Simulation summary

crystal & symmetry & theory & calculated band gap [eV] \\
\hline
HgRb2F6 & Fm-3m, #225 & MS1 & 0.0 \\